Computed values

| formula | system | theory | remark | energy of the transition state relative to the neutral passivated site alone and NH3 in the gas [eV] |
|---|---|---|---|---|
| Si dangling bond back-bonded to three O atoms near the Si(001)/SiO2 interface, model 2 | 2.6 Å into the amorphous SiO2 from interface 1, total charge 0, reaction: Si-H + NH3 → Si-NH2 + H2 | HISS | one path at one site in one model; an end point may not be fully relaxed; more than one step, with one saddle converged; not checked against measurements | 2.22 |